Simulation summary

rev-vdW-DF2 run on cyclo[CCH2CHCHCCH2CHCH] adsorbed on Rh(100) (remark: this method missed its lab check) finished: formation energy w.r.t. CH4(g) + H2(g) = 6.53 eV
RPBE//rev-vdW-DF2 run on adsorbed CH3CH(CH2)CH3 on the Al-terminated ZrAl3(110) slab in the D0₂₃ structure (remark: the same calculation in rev-vdW-DF2 missed its lab check) finished: formation energy w.r.t. CH4(g) + H2(g) = 3.08 eV
RPBE//rev-vdW-DF2 run on atomic nitrogen adsorbed on the Mo(110) surface with 2.3 preadsorbed acetylacetonate ligands per nm², 1.75 nm² cell, acac: acetylacetonate (remark: the same calculation in rev-vdW-DF2 missed its lab check on clean surfaces; the layer has a lower arrangement that the search missed) finished: formation energy w.r.t. NH3(g) + H2(g) = -0.47 eV
DFT-HSE06 run on substitutional N on an O site near the amorphous HfO2/amorphous InGa3Zn2O8 interface, 5.5 Å into the amorphous HfO2 from interface 1, at a site bonded to 4 Hf, Fermi level at the VBM of amorphous InGa3Zn2O8, against N2 molecules and O2 molecules (remark: one site in one model; includes a wider rearrangement of the stack; not checked against measurements) finished: E_form(q = +3) = -2.43 eV, E_form(q = +2) = -0.31 eV, E_form(q = +1) = 2.71 eV
DD-PBE0 run on Cl on O's site in amorphous InGaZnO4 of low density (5.53 g/cm³), at an O site originally bonded to Zn at 2.07 Å, In at 2.09 Å, In at 2.15 Å, Zn at 2.17 Å, Fermi level at the conduction band minimum, against ½Cl2 and ½O2 (remark: a learned potential made the glass; not checked against measurements; one site in one model; includes a lasting rearrangement of the glass) finished: E_form, charge state +1 = 2.10 eV
optB88-vdW//rev-vdW-DF2 run on H adatom on Al/Rh-terminated RhAl(110) pre-dosed with AlCl at 3.0 nm⁻², 1.01 nm² of surface per periodic cell (remark: the same calculation in rev-vdW-DF2 missed its lab check on clean surfaces; the search may have missed a lower arrangement of the layer) finished: E_form (ref. H2(g)) = -0.36 eV, adsorption energy difference from the bare surface (positive if weaker) = 0.07 eV
r2SCAN+rVV10//rev-vdW-DF2 run on Hf(MeCp)(CH3) adsorbed on Hf/N-terminated HfN(100) (remark: the same calculation in rev-vdW-DF2 missed its lab check) finished: ΔEf (vs. Hf(s), CH4(g), H2(g)) = 5.24 eV
DFT-HSE06 run on an Al vacancy near the interface of pseudomorphic Al0.25Ga0.75N on GaN(0001), 1.0 Å into the Al0.25Ga0.75N from interface 2, the N face, (000-1), of GaN against Al0.25Ga0.75N, at a site bonded to 4 N, Fermi level at the VBM of GaN, against fcc Al (remark: one site in one model; a broken-symmetry spin state; a hybrid's energy for a metal is a doubtful reference; not checked against measurements) finished: E_form(q = +1) = 9.04 eV
DFT-HSE06 run on an O vacancy near the interface of amorphous Al2O3 on bixbyite In2O3(001), 3.0 Å into the amorphous Al2O3 from interface 1, at a site bonded to 3 Al, Fermi level at the VBM of bixbyite In2O3, against O2 molecules (remark: one site in one model; not converged with the cell's size; a lower structure may be missing; not checked against measurements) finished: E_form(q = +2) = -1.88 eV
RPBE//rev-vdW-DF2 run on CH3C(O)O on the (100) surface of iridium (remark: the same calculation in rev-vdW-DF2 missed its lab check) finished: formation energy E_f with respect to gaseous CH4, H2O and H2 = 2.28 eV
rev-vdW-DF2 run on SiHI adsorbed on CsCl-type RuSi(110), Ru/Si termination, Si precoverage 14.4 nm⁻², 0.97 nm² of surface per periodic cell (remark: this method missed its lab check on clean surfaces; the surface itself rearranges) finished: formation energy E_f with respect to gaseous SiH4, HI and H2 = -1.20 eV, adsorption energy difference from the bare surface (positive if weaker) = 0.63 eV
DD-PBE0 run on an O vacancy in amorphous In-Si oxide (In:Si = 14:1), mean over sites, Fermi level at the conduction band minimum, against ½O2 (remark: a learned potential made the glass; not checked against measurements; some of its traps are shallow in r2SCAN, and may ionise in a larger cell) finished: E_form, charge state 0 = 3.41 eV
DFT-r2SCAN run on near-interface oxygen vacancy in the Al2O3/As-terminated GaAs(001) stack, 4.7 Å into the amorphous Al2O3 from interface 1, the upper As-terminated (001) face of GaAs against Al2O3, at a site bonded to 2 Al, Fermi level at the VBM of GaAs, against O2 molecules (remark: one site in one model; a lower structure may be missing; not checked against measurements) finished: E_form(q = +2) = 7.20 eV
HISS run on interstitial zinc near the interface between amorphous Al2O3 and the underlying amorphous InGaZn4O7, 0.7 Å into the amorphous Al2O3 from interface 1, bonded to 4 O at charge +2, Fermi level at the VBM of amorphous InGaZn4O7, against hcp Zn (remark: one site in one model; includes a wider rearrangement of the stack; not converged with the cell's size; a hybrid's energy for a metal is a doubtful reference; not checked against measurements) finished: E_form(q = +2) = -6.55 eV
RPBE//rev-vdW-DF2 run on NiCl on the Ni-terminated (100) surface of δ-Ni2Si (axes b < a < c) bearing 7.6 CH3 species per nm², 1.05 nm² of surface per periodic cell (remark: the same calculation in rev-vdW-DF2 missed its lab check on clean surfaces; the surface itself rearranges; the layer rearranges into a higher form than its reference, and a lower one may exist; the search may have missed a lower arrangement of the layer) finished: ΔEf (vs. Ni(s), HCl(g), H2(g)) = 0.29 eV, adsorption energy difference from the bare surface (positive if weaker) = 1.32 eV
rev-vdW-DF2 run on EtCp adsorbed on Ni/Si-terminated NiSi(111) precovered with 1.9 (EtCp) per nm², 1.54 nm² of surface per periodic cell (remark: this method missed its lab check on clean surfaces) finished: formation energy w.r.t. CH4(g) + H2(g) = 5.34 eV